With DFT-r2SCAN, we obtain for Sc4HfPd5 (space group P4/mmm) a CIELAB lightness of 71, an a* coordinate in CIELAB color space of 8, a b* of 30 and a chroma (C*ab) of 31.